Simulation summary

At the RPBE ΔSCF on r2SCAN+rVV10 geometries level, a Pt atom (bonded to 6 C) of intact adsorbed Pt(MeCp)Me3 on uncovered (111) face of iridium (coverage 0.98 per nm²) (remark: not checked against measurements; a charge-transfer final state, so the main line may lie higher; less sure for a transition metal in a compound) shows a core-level Pt 4f7/2 binding-energy shift (relative to Pt bonded to 8 C in gaseous Pt(MeCp)Me3, after adding the adsorbate-free surface's work function) of -0.31 eV.
According to r2SCAN ΔSCF on r2SCAN+rVV10 geometries, a Pt atom (in C8H13Pt; bonded to 7 C, and to Si of the surface) of reacted Pt(MeCp)Me3 (split into C8H13Pt (on Si) and CH3 (on Si)) on clean (010) face of orthorhombic NiSi (Pnma, shortest axis b) (coverage 0.89 per nm²) (remark: not checked against measurements; the thin slab distorts; the surface is metastable, as it has a lower form; other products may be lower; less sure for a transition metal in a compound) has a core-level Pt 4f7/2 binding-energy shift (relative to Pt bonded to 8 C in gaseous Pt(MeCp)Me3, after adding the adsorbate-free surface's work function) of -0.95 eV, an initial-state part of the Pt 4f7/2 shift (relative to Pt bonded to 8 C in gaseous Pt(MeCp)Me3, after adding the adsorbate-free surface's work function) of 1.28 eV and a final-state (screening) part of the Pt 4f7/2 shift (relative to Pt bonded to 8 C in gaseous Pt(MeCp)Me3, after adding the adsorbate-free surface's work function) of -2.23 eV.
At the PBEsol ΔSCF on r2SCAN+rVV10 geometries level, a Pt atom (bonded to 8 C) of intact adsorbed Pt(MeCp)Me3 on Si-terminated bare CoSi2(111) surface (outermost trilayer Si-Co-Si) (coverage 0.91 per nm²) (remark: not checked against measurements; a charge-transfer final state, so the main line may lie higher; less sure for a transition metal in a compound) shows a core-level Pt 4f7/2 binding-energy shift (relative to Pt bonded to 8 C in gaseous Pt(MeCp)Me3, after adding the adsorbate-free surface's work function) of -0.26 eV.
At the PBEsol ΔSCF on r2SCAN+rVV10 geometries level, a Pt atom (in C2H6Pt; bonded to 2 C, and to 2 Si of the surface) of reacted Pt(MeCp)Me3 (split into C8H13Pt (on Si) and CH3 (on Si)) on bare Si(100), with buckled dimers (p(2×2)) (coverage 0.85 per nm²) (remark: not checked against measurements; other products may be lower; less sure for a transition metal in a compound) shows a core-level Pt 4f7/2 binding-energy shift (relative to Pt bonded to 8 C in gaseous Pt(MeCp)Me3) of -1.28 eV.